Simulation summary

compound & space group & case & functional & remark & ¹¹⁵In isotropic hyperfine constant [MHz] & ¹¹⁵In dipolar hyperfine coupling T (A∥ = A$_{iso}$ + 2T) [MHz] \\
\hline
bixbyite indium(III) oxide & - & copper replacing indium, charge 0, spin 1, on the In site with 6 O at a mean 2.18 Å, about S6 symmetry, nucleus: In with 6 O at 2.13 to 2.22 Å, 3.3 Å from the atom with the most spin, mean of 6 alike & HSE & the isotropic part lacks core polarization & -31.9 & 0.18 \\
monoclinic IGZO & P2/m & missing indium atom paired with tin replacing indium, Ga and Zn ordered in rows, charge -1, spin 1/2, on the In site with 6 O at a mean 2.19 Å and the In site with 6 O at a mean 2.19 Å, about C1 symmetry, nucleus: In with 6 O at 2.13 to 2.22 Å, 5.06 Å from the atom with the most spin & PBEsol on HSE06 geometries & the isotropic part lacks core polarization & -6.81 & 0.27 \\